Computed values

CdCN2 (#166) / PBE0 / theoretical VBM–CBM gap 4.22 eV
Hf3C2 (#164) / GGA-PBEsol / theoretical VBM–CBM gap 0.00 eV
AlCuSe2 (#84) / LDA / theoretical VBM–CBM gap 2.02 eV [experiment: AlCuSe2 (chalcopyrite, I-42d): band gap 2.67 eV (298 K)]
L10 NiPt (P4/mmm) / HSEsol / theoretical VBM–CBM gap 0.00 eV [experiment: Pt0.5Ni0.5 (alloy, disordered fcc, Fm-3m): band gap 0 eV (a metal, no gap)]